oxygen adlayer formed by exposing Ag(111) to 300 langmuirs of O2 at 600 K; the mean of r2SCAN and BEEF-vdW (remark: a saddle wasn't confirmed); adsorption energy of the last O atoms: -0.35 eV; mean O adsorption energy: -0.422 eV
oxygen adlayer formed by exposing V(110) to 1000 langmuirs of O2 at 600 K; PET-MAD (a learned potential); adsorption energy of the last O atoms: -3.83 eV; mean O adsorption energy: -5.48 eV
oxygen on a monolayer of Pd on Au(111), after 3 L of O2 at 350 K; PET-MAD (a learned potential); adsorption energy of the last O atoms: -1.42 eV; mean O adsorption energy: -2.11 eV
oxygen on a monolayer of Pt on Ir(111), after 1000 L of O2 at 450 K; PET-MAD (a learned potential); adsorption energy of the last O atoms: -1.02 eV; mean O adsorption energy: -1.41 eV
oxygen on Ru(0001), after 10 L of O2 at 300 K; PET-MAD (a learned potential); adsorption energy of the last O atoms: -2.48 eV; mean O adsorption energy: -3.19 eV
oxygen adlayer formed by exposing Pd(111) to 30 langmuirs of O2 at 700 K; BEEF-vdW (VASP); adsorption energy of the last O atoms: -1.22 eV; mean O adsorption energy: -1.24 eV
oxygen on a monolayer of Pt on Ru(0001), after 1 L of O2 at 450 K; PET-MAD (a learned potential); adsorption energy of the last O atoms: -1.47 eV; mean O adsorption energy: -1.47 eV
oxygen adlayer formed by exposing Rh(111) to 1 langmuirs of O2 at 300 K; PET-MAD (a learned potential); adsorption energy of the last O atoms: -2.50 eV; mean O adsorption energy: -2.79 eV